Computed values

ZnO (wurtzite), Mg content 66.7% of cation sites, (0001) layer biaxially strained by 0%, one quasi-random Mg32Zn16O48 structure, one polar domain by r2SCAN+rVV10 (remark: this method missed its lab check) => piezoelectric constant d33,f of a clamped film (along its normal) 10.09 pm/V
Pca2₁ Hf0.5Zr0.5O2 with 18.8% Cr on cation sites, compensated by vacancies on 4.69% of O sites, at zero stress, single quasirandom Hf13Zr13Cr6O61 supercell without domain walls, tensor axes: 1 long axis, 3 along P (P = 0 in fluorite) by GGA-PBEsol (remark: not checked against measurements) => piezoelectric constant d33,f of a clamped film (along c) -6.33 pm/V
Zn/Hf co-substituted wurtzite GaN with cation-site fractions of 16.7% Zn and 16.7% Hf, (0001) layer biaxially strained by 0%, one quasi-random Ga32Zn8Hf8N48 structure, one polar domain by GGA-PBEsol (remark: the same calculation in r2SCAN+rVV10 missed its lab check) => piezoelectric constant d33,f of a clamped film (along its normal) 6.08 pm/V
Pca2₁ HfO2 with 6.25% La on cation sites, compensated by vacancies on 1.56% of O sites, (111) film, -3% biaxial strain, Hf30La2O63 SQS cell, single domain, axis 1 = long axis, axis 3 ∥ P (fluorite reference) by GGA-PBEsol (remark: not checked against measurements) => piezoelectric constant d33,f of a clamped film (along its normal) -6.51 pm/V